PBEsol predicts that a (010) slab of zirconium titanium silicide (ZrTiSi2) (space group Pmn21, no. 31) (20.1 Å film) has a DOS within ~0.2 eV of E_F of 0.478 states/eV per atom. LDA gives zirconium titanium selenide (Zr2TiSe6) (space group C2/m, no. 12) a DOS within ~0.2 eV of E_F of 0.169 states/eV per atom. PBEsol predicts that the (110) surface of L10 PdNi (space group P4/mmm) (9.4 Å film) has a DOS within ~0.2 eV of E_F of 1.628 states/eV per atom, a near-E_F spin polarization of -72.73 % and a largest single-site spin moment (m_max) of 0.902 Bohr magnetons. PBE predicts that the Ru-Ni-Cu compound Ru2NiCu (space group R-3m, no. 166) has a DOS within ~0.2 eV of E_F of 1.246 states/eV per atom and an average Fermi velocity of 3.244 10⁵ m/s. PBE+D3(BJ) predicts that an atomically thin sheet of 1T-TiSe2 (3 layers) has a DOS within ~0.2 eV of E_F of 0.294 states/eV per atom. PBEsol predicts that a (001) slab of Ni-Al compound NiAl5 (space group P2/m, no. 10) (6.5 Å film) (remark: doubtful) has a DOS within ~0.2 eV of E_F of 0.495 states/eV per atom. LDA gives a (101) slab of titanium antimonide (TiSb2) (space group I4/mcm, no. 140) (8.7 Å film) a DOS within ~0.2 eV of E_F of 0.687 states/eV per atom. PBE predicts that a (100) slab of scandium copper phosphide (ScCuP2) (space group P4/nmm, no. 129) (5.4 Å film) has a DOS within ~0.2 eV of E_F of 0.446 states/eV per atom.